compound & functional & remark & closest Si(ads)–Ru(surf) contact [Å] & closest H(ads)–Ru(surf) contact [Å] & intra-adsorbate O–H bond length [Å] & intra-adsorbate O–Si bond length [Å] & intra-adsorbate Si–H bond length [Å] \\
\hline
SiH₂OH on Ru(0001) & rev-vdW-DF2 & a bond is so stretched that an adsorbate may be little more than its pieces; some starts fell apart, so it may be short-lived & 2.34 & 1.67 & 0.97 & 1.64 & 1.84 \\